First-principles data

crystal  system  theory  remark  result
scission of the Si-N bond of Si(NH₂)(OH)₂-NH₂ (a Si3N4 model cluster) by OH⁻ in aqueous solution  3 further explicit waters, etchant at 1 mol/L, associative path  r2SCAN-D4/SMD//B3LYP-D4  this method missed its lab check; in ωB97M-V/SMD it lies below a neighboring minimum, so is no barrier from that side  Gibbs energy of the fifth transition state relative to the separated reactants (H transfer, 25 °C) -5.2 kJ/mol; Gibbs energy of the sixth transition state relative to the separated reactants (Si-N breaks, 25 °C) -1.7 kJ/mol
the reaction Ru(cyclo[C(CH2CH2)CHCHCHCHCH])(CH2CHCHCH2)* → Ru(CH2CHCHCH2)* + cyclo[C(CH2CH2)CHCHCHCHCH]* on Ru(10-15)  -  optB88-vdW//rev-vdW-DF2  the same calculation in rev-vdW-DF2 missed its lab check; a bond is so stretched that an adsorbate may be little more than its pieces; the barrier may be too low, as DFT didn't follow the whole path  activation barrier from the adsorbed reactant 0.32 eV